Calculated properties

According to PBEsol+DMFT, the Fe2Co2Al(10-11) surface (R-3m, rhombohedral) (9.9 Å thick film) has a largest long-lived d-shell local moment in the paramagnetic state of 2.573 Bohr magnetons and a max. d-shell μ_inst of 2.764 Bohr magnetons.
At the WC level, a gold-on-germanium substitution in PdNiGe (P4/nmm, tetragonal) (on 1 of 8 sublattice sites) shows a DOS near EF (about ±0.4 eV) of 0.396 states/eV per atom.
At the MS2 level, FeNiRh4S8 (F-43m, cubic) (remark: doubtful: it includes the strain energy of another functional's geometry) shows an energy of mixing ΔE_mix (reference states: FeRh2S4 and NiRh2S4, both in space group Fd-3m) of -17.36 meV/atom.
At the PBEsol level, a gold-on-palladium substitution in BaPdCuGa2 (Cmme, orthorhombic) (on 1 of 6 sublattice sites) shows a DOS near EF (about ±0.4 eV) of 0.562 states/eV per atom.